Computed values

r2SCAN+rVV10 gives a surface O atom (bonded to 2 H and Al; donating an H bond to Cl, donating an H bond to O; level with the adsorbate-free surface's top heavy atom) beside intact adsorbed SiCl4 on AlN(0001) with its top Al layer fully capped by OH and H2O in a 3:1 ratio (adsorption density 1.00 nm⁻²) (remark: the slab has an unscreened polarization field; the surface is metastable, as it has a lower form; partly dissociated, with a bond stretched by over 18%; a bond of the surface opens) a min. O-H bond distance of 1.00 Å, a longest O–H bond of 1.03 Å, a r(O-Al) of 1.81 Å, a length of the hydrogen bond donated to chlorine, measured between H and the acceptor of 1.89 Å and a length of the hydrogen bond donated to oxygen, measured between H and the acceptor of 1.52 Å.